Computed values

Compound & Space group & Method & Elastic stiffness constant C11 [GPa] & Elastic stiffness constant C12 [GPa] & Elastic stiffness constant C13 [GPa] & Elastic stiffness constant C33 [GPa] & Elastic stiffness constant C44 [GPa] & Γ-point frequency of the computational cell's topmost phonon branch [cm⁻¹] \\
\hline
Mn2PtNi3 & P4/mmm & PET-OMat-S (machine-learned potential) & 176.6 & 218.1 & 176.1 & 203.9 & 100.4 & 244.1 \\